First-principles data

Task: estimate the HSE06 on r2SCAN geometries result for an O atom (bonded to 2 In and 1 Zn; to 2 In, 1 Ga and 1 Zn without the defect; 2.74 Å from the defect) at an O vacancy (charge +2; the missing O was bonded to 1 In, 1 Ga and 1 Zn; nearest metals Ga at 1.7 Å, Zn at 2.4 Å, In at 2.9 Å, Zn at 3.1 Å and In at 3.6 Å) in amorphous InGaZnO4 cooled from the melt at 270 K/ps (remark: such values missed their lab check; a learned potential made the glass; the structure isn't a minimum in HSE06).
Answer: C_Q (e²qQ/h) of ¹⁷O 5.54 MHz